DFT results

1. amorphous In-Ga-Zn oxide (In:Ga:Zn = 4:1:1), O atom (bonded to 3 In and 1 Zn; 2.70 Å from the defect) at two interstitial H from a split H2 (charge 0; as one H on metal and a hydroxyl; the metals nearest to either H are In at 1.8 Å, In at 2.6 Å, In at 2.6 Å, In at 2.6 Å and In at 2.7 Å): LAK on r²SCAN geometries (remark: such values missed their lab check; a learned potential made the glass) ¹⁷O NMR quadrupolar coupling parameter C_Q -3.17 MHz
2. SiGe (F-43m) with V on 6.25% of the Ge sites (1.5×10²¹ cm⁻³), ordered alloy, periodic array of neutral dopants, at the undoped r2SCAN lattice, no spin-orbit coupling: TASK on r²SCAN geometries (remark: not checked against measurements) computed undoped host band gap 1.105 eV
3. Si(110) surface with all other sites capped by H, band of the wag of NH2 bonded to Si (mixed with the motion of the slab's own bonds; one mode per cell) at the reacting site after the step NH3(g) → NH2* + H* (at two bonded surface atoms (bare Si and bare Si)), 1.3 nm² supercell: r²SCAN+rVV10 (remark: the product may have lower forms) contrib. of named motion to band 79 %
4. Si-terminated PtSi(011) surface with one Si atom at 1.9 Å depth replaced by Rh, cell edges b₀ < a₀ < c₀: r²SCAN+rVV10 on rescaled rev-vdW-DF2 geometries (remark: the same calculation in rev-vdW-DF2 missed its lab check on pure metals) substitution energy of Rh for Si relative to bulk Rh and bulk Si 1.56 eV, seg. energy (ref. like site at depth 5.1 Å, negative favors this site) -0.11 eV
5. AlH(CH$_3$)$_2$Cl* → Al(CH$_3$)$_2$Cl* + H* on the Al-terminated Ni$_2$Al$_3$(10$\bar{1}$1) surface: harmonic transition-state theory on optB88-vdW//rev-vdW-DF2 (remark: the same calculation in rev-vdW-DF2 missed its lab check on barriers) log10 of the forward rate coefficient in s⁻¹ at 200 °C 8.8, log10 of the forward rate coefficient in s⁻¹ at 300 °C 9.5, log10 of the forward rate coefficient in s⁻¹ at 400 °C 10.0, log10 of the reverse rate constant in s⁻¹ at 300 °C, per site at unit coverages 9.8
6. monoclinic hafnium dioxide, interstitial silver ($\mathrm{Ag_{i}}$), charge 0, spin 1/2, about C1 symmetry, nucleus: O with 3 Hf at 2.03 to 2.15 Å, 2.56 Å from the atom with the most spin: DFT-HSE06 (remark: this charge is never the stable one) ¹⁷O A-tensor eigenvalue of smallest magnitude -4.31 MHz, intermediate-magnitude principal value of the ¹⁷O hyperfine tensor -4.60 MHz, ¹⁷O A-tensor eigenvalue of largest magnitude -26.9 MHz, core-polarization contribution to the ¹⁷O isotropic hyperfine coupling constant 5.65 MHz
7. a free-standing (110) film of 4 cation layers cut from rutile (P42/mnm) SnO2, 2×1 cell, with 1 × (O replaced by 2 F) on each face per 43 Å² cell: r²SCAN+rVV10 (remark: not checked against measurements) cation-plane spacing d(1–2), numbered from the outermost plane, mean of top and bottom 3.375 Å, cation-plane spacing d(2–3), numbered from the outermost plane, mean of top and bottom 3.359 Å
8. α-cristobalite SiO$_2$(101) with a single-silanol density of 4.9 nm⁻², reaction O-AlMeCl* + H → O-AlCl(CH2)* + H2 (hydrogen abstraction by a radical; following O-H* + AlMe2Cl → O-AlMeCl* + CH4; the grafted Al is bonded to one O and one OH of the surface), 1.63 nm² surface cell: r²SCAN+rVV10 (remark: not checked against measurements) reaction energy after byproduct desorption, relative to the separated reactants -0.19 eV, energy of reaction with all products still adsorbed, relative to the isolated reactants -0.28 eV, desorption energy E$_{des}$ of the gaseous product 0.08 eV
9. gaseous RhCp(vtms)(CO), name: carbonyl(cyclopentadienyl)(vinyltrimethylsilane)rhodium: ωB97X-D3(BJ) Hirshfeld charge q(Rh) 0.30 e, net Hirshfeld charge on the C₅H₅ ligand -0.09 e, Hirshfeld charge on the vinyltrimethylsilane ligand -0.14 e, sum of Hirshfeld atomic charges over the CO ligand -0.07 e
10. the reaction CHCOH* → CCOH* + H* on Ir(100): optB88-vdW//rev-vdW-DF2 (remark: the same calculation in rev-vdW-DF2 missed its lab check) barrier height from the adsorbed reactant to the transition state 1.16 eV, transition-state energy referenced to the vapor-phase reactant -3.08 eV
11. aqueous conversion of [Ge(H2PO4)(H2O)3]⁺ (seesaw, singlet, ligand bound by 1 phosphoryl O, protonated at phosphoryl O ×2) to [Ge(H3PO4)(OH)(H2O)]⁺ (trigonal pyramidal, singlet, ligand bound by 1 phosphoryl O, protonated at phosphoryl O ×3), balanced by liquid water; ligand, in any protonation state: phosphate: ωB97M-V/SMD//B3LYP-D4 with no outer waters (remark: not checked against measurements) ΔG° at 25 °C -4.0 kJ/mol
12. Cu at the Σ9 (114)[1-10] symmetric tilt grain boundary in bcc W, one solute atom per 0.85 nm²: DFT-r2SCAN (remark: not checked against measurements) E(solute at its as-cleaved free-surface site) − E(solute on a substitutional site in bulk W) -2.18 eV